Calculated properties

Crystal	Space group	Case	Theory	Remark	Result
Li2Au5	C2/m	(110) surface plane, t_film = 8.0 Å	PBE+rVV10L	doubtful	DOS near E_F (about ±0.2 eV) 0.274 states/eV per atom
ZrTiSn2	Pmn21	-	PBE	-	DOS near E_F (about ±0.2 eV) 0.385 states/eV per atom
TiFeSb	-	(110) film, roughly 8 Å in thickness, outermost Ti sites occupied by Sc	PBEsol	-	DOS near E_F (about ±0.2 eV) 1.035 states/eV per atom; electron spin polarization in an energy window around E_F -1.04 %; maximum local spin moment 1.119 Bohr magnetons
TiAl	P4/nmm	(100) surface, 9.8 Å film	PBEsol	-	DOS near E_F (about ±0.2 eV) 0.949 states/eV per atom